{"formula": "Cu₂ZnSiTe₂S₂", "sg": "C2", "xc": "r2SCAN's bands fitted to HSE06's (with spin-orbit coupling)", "bandgap of the input band structure (HSE06 with SOC) [eV]": 1.66}
{"formula": "GaPO₄", "sg": "I4̄", "xc": "DFT (r2SCAN)", "net magnetization [μB per atom]": 0.0}
{"formula": "Ti₃Al₃C", "sg": "Fd3̄m", "xc": "DFT (PBEsol)", "phonon-limited resistivity along the most conductive direction at 300 K [μΩ-cm]": 122.08, "electrical resistivity anisotropy ratio (max/min)": 1.00, "resistivity due to phonon scattering at 77 K, calculated with Ziman's formula [μΩ-cm]": 12.49, "phonon-limited TCR at 300 K [% per K]": 0.402, "τ_Drude(300 K) [fs]": 8.9, "DFT-PBEsol intraband plasma frequency [eV]": 2.12}
{"formula": "Y₅Ge₃", "sg": "P6₃/mcm", "xc": "DFT (r2SCAN)", "shear modulus [GPa]": 56, "Young's modulus [GPa]": 133}